First-principles data

Q: What does transition-state theory on ωB97M-V//r²SCAN+rVV10 give for the reaction Ru(PhEt)(Et-chd) → Ru(PhEt)* + Et-chd (Ru(PhEt)(Et-chd) = (1-ethyl-1,4-cyclohexadiene)(ethylbenzene)ruthenium) at a full inhibitor layer of (dimethylamino)trimethylsilane (bound by SiMe3(NMe2) + H* → SiC3H9* + C2H7N; 2.8 per nm²) on amorphous SiO2 with 4.1 OH/nm² (1.45 nm² cell, gas at 10 Pa) (remark: not checked against measurements; a higher saddle may lie on the way; crowded by its periodic images; from a constrained structure, not a true saddle; one patch of a glass that a learned potential made; the constraint may raise the top; the slab has a lower form; the top is only rough; with estimated vibrations)?
A: The E_a(from adsorbed state, 250 °C) in the Arrhenius rate law is 3.68 eV and the log k (base 10, k in s⁻¹) for the surface reaction from the adsorbed state at 250 °C is -22.4.